{"formula": "strontium lead zirconium oxide SrPbZr₂O₆", "sg": "P4/mmm", "case": "on the lattice of SrPbTi2O6", "xc": "r²SCAN", "calculated bandgap energy [eV]": 4.06}